DFT results

Ni$_6$SiSb in P4/mmm, $\mathrm{Ge_{Sb}}$ defect, 1 in 4; r2SCAN; lattice parameter a: 3.568 Å; unit cell dimension c: 7.096 Å; mean dopant-site bond length (CN = 12): 2.531 Å; per-atom volume change ΔV/V$_0$: -1.694 %
ZrAu in P4/mmm, (101) surface, 9.8 Å film; SCAN+rVV10; electron work function: 4.33 eV
In$_7$AlP$_6$As$_2$ in R3m, neutral $\mathrm{Al_{In}}$ defect (site 7 of 7), 48-atom cell; r²SCAN+rVV10; computed largest E$_g$ near the Fermi energy: 0.792 eV; computed gap between the highest occupied and lowest unoccupied levels: 0.792 eV
SiSn in Fmmm, neutral H interstitial, 32-atom cell; PBEsol; electronic DOS in a window of about ±0.4 eV centered on the Fermi energy: 0.187 states/eV per atom
Ba2AgO6I in R-3, neutral Ag vacancy, 40-atom cell, from the pure elements; r²SCAN+D3(BJ)-ATM; E$_f$: 0.72 eV
(100)-oriented α-divanadium pentoxide surface, 3.5 Å film; r2SCAN; CBM depth below vacuum: 5.21 eV [experiment: V2O5 (Pmmn): electron affinity 6.46 eV]
Nb2Ga in I4/mmm; r2SCAN; electronic DOS in a window of about ±0.4 eV centered on the Fermi energy: 0.837 states/eV per atom
(010)-oriented Ag$_2$CdGeSe$_3$Te surface in Cm, 16.8 Å film; HISS; computed band gap E$_g$: 1.80 eV